| formula | symmetry | case | functional | remark | energy of substitution [eV] |
|---|---|---|---|---|---|
| Ti2VSi2 | P4/mbm | arsenic substituting for silicon (As_Si), 1 out of 12 | DFT (LDA) | doubtful: it includes the strain energy of another functional's geometry | -0.21 |
| Co8Ge5Si3 | R3 | zinc substituting for cobalt (Zn_Co) (site 4 of 4), 1 out of 16 | DFT (r2SCAN) | - | 1.65 |
| Ba3Ca3As2P4 | P-62m | antimony substituting for arsenic (Sb_As), 1 out of 6 | hybrid DFT (HSE06) | - | 0.29 |
| cubic monocalcium silicate perovskite | - | titanium substituting for calcium (Ti_Ca), 1 out of 8 | hybrid DFT (HSE06) | - | 3.07 |
| MgCdSSe | Cm | sodium substituting for magnesium (Na_Mg) (next to 1 S and 3 Se), 1 out of 8 | DFT-PBEsol | - | 2.12 |
| Ag2CuSnS4 | I-4 | aluminum substituting for tin (Al_Sn), 1 out of 4 | r2SCAN+D3(BJ)-ATM | - | -1.23 |
| SrBi2O6 | P-31m | selenium substituting for oxygen (Se_O), 1 out of 18 | hybrid DFT (HSE06) | - | 2.23 |
| CdO | I4/mcm | N substituting for O, 1 in 16 | DFT (r2SCAN) | - | 4.77 |
| PdAl4Si | R-3m | gallium substituting for aluminum (Ga_Al) (4-fold site), 1 out of 16 | DFT-PBEsol | doubtful | 0.06 |
| Fe3CoPt2Ni2 | Pmmm | aluminum substituting for iron (Al_Fe) (next to 4 Fe, 4 Ni and 4 Pt), 1 out of 12 | DFT-PBEsol | - | -1.50 |
| Mg2Cd2ZnTe5 | Cm | antimony substituting for tellurium (Sb_Te) (site 1 of 5), 1 out of 15 | r2SCAN+D3(BJ)-ATM | - | 2.41 |
| D019 WIr3 | P6_3/mmc | yttrium substituting for tungsten (Y_W), 1 out of 6 | DFT-PBEsol | - | -0.39 |
| TiCr2 | Fd-3m | molybdenum substituting for chromium (Mo_Cr), 1 out of 16 | MACE-MPA-0 (machine-learned potential) | - | 0.31 |
| corundum-type dititanium trioxide | - | scandium substituting for titanium (Sc_Ti), 1 out of 16 | DFT-PBEsol | - | -1.21 |
| Pd5Se2 | P-1 | I substituting for Se, 1 in 8 | OFR2 | doubtful: it includes the strain energy of another functional's geometry | 1.03 |
| Ti5Sn3 | P6_3/mcm | cadmium substituting for tin (Cd_Sn), 1 out of 12 | DFT-PBEsol | - | 1.48 |